Calculated properties

Crystal	Space group	System	Functional	Remark	Substitution energy [eV]
triclinic Pt4Pd5In4	No. 2	zinc incorporated on the indium sublattice, site fraction 1/8	MACE-MPA-0 (machine-learned potential)	-	0.21
Sr2Au3Al4Sb	P-4m2	In substituting for Au (4-fold site), 1 in 12	r2SCAN meta-GGA	-	0.58
tetragonal BaSr3Zn2	No. 99	potassium incorporated on the strontium sublattice (13-fold site), site fraction 1/12	r2SCAN meta-GGA	-	0.76
A15 Ti3Pd	-	mercury incorporated on the palladium sublattice, site fraction 1/8	r2SCAN+SOC	-	0.50
triclinic Mg13Ag2	No. 2	copper incorporated on the silver sublattice, site fraction 1/6	OFR2	doubtful: it includes the strain energy of another functional's geometry	0.39
trigonal HgZn3SeTe3	No. 156	iodine incorporated on the tellurium sublattice (next to 1 Hg and 3 Zn), site fraction 1/12	N12	-	0.91
monoclinic GeSb2Se2Te2	No. 8	arsenic incorporated on the tellurium sublattice (next to 3 Sb), site fraction 1/12	PET-OMat-S (machine-learned potential)	doubtful: it includes the strain energy of another functional's geometry	0.19
trigonal Ti3NiS6	No. 163	zirconium incorporated on the titanium sublattice (site 2 of 2), site fraction 1/12	DFT (PBEsol)	-	-0.22
orthorhombic Ni13Au3	No. 38	lithium incorporated on the gold sublattice (next to 2 Au and 10 Ni), site fraction 1/6	DFT-LDA	doubtful: it includes the strain energy of another functional's geometry	-0.89
tetragonal Co2CuSi2	No. 127	iron incorporated on the cobalt sublattice, site fraction 1/12	DFT (PBEsol)	-	0.23
tetragonal Hf5Te4	No. 87	calcium incorporated on the hafnium sublattice (13-fold site), site fraction 1/15	DFT (PBEsol)	-	0.21
Sr2MgRh4As3	C222	Sn substituting for As (4-fold site), 1 in 9	DFT-LDA	doubtful: it includes the strain energy of another functional's geometry	0.05
InGa5P3As3	Pmm2	Ge substituting for As (site 1 of 2), 1 in 6	r2SCAN+D3(BJ)-ATM	-	1.52
stannite Cu2CdSnS4	I-42m	Ca substituting for Cu, 1 in 8	r2SCAN+rVV10	-	-2.03
HInO2	P213	Pb substituting for In, 1 in 8	optB86b-vdW	doubtful: it includes the strain energy of another functional's geometry	1.94
rhombohedral Ca3Sc3ZnS8	No. 166	nitrogen incorporated on the sulfur sublattice (6-fold site), site fraction 1/16	HSE06 hybrid DFT	doubtful: it includes the strain energy of another functional's geometry	1.16
cubic Hg3Se2Cl2	No. 199	bismuth incorporated on the selenium sublattice, site fraction 1/8	HSE06 hybrid DFT	doubtful: it includes the strain energy of another functional's geometry	1.53
YHOS	P21/m	Mg substituting for Y, 1 in 8	HSE06 hybrid DFT	doubtful: it includes the strain energy of another functional's geometry	4.97
ZrNiZn3	P-1	Cd substituting for Zn (6-fold site), 1 in 18	DFT (PBEsol)	-	0.43
tetragonal Cd2Hg3Zn3Te8	No. 81	gallium incorporated on the zinc sublattice (site 2 of 2), site fraction 1/6	DFT (PBEsol)	doubtful	0.54
NaRuF6	R-3	Fe substituting for Ru, 1 in 4	DFT (PBEsol)	doubtful	-0.18
Ta2AlC MAX phase	-	nickel incorporated on the aluminum sublattice, site fraction 1/8	DFT (PBEsol)	-	1.11
Ru2Co	P-3m1	Pd substituting for Ru, 1 in 18	HSE06 hybrid DFT	doubtful	0.07
Ag6GeSO8	I41/amd	Pb substituting for Ag (4-fold site), 1 in 12	DFT (PBEsol)	-	-1.60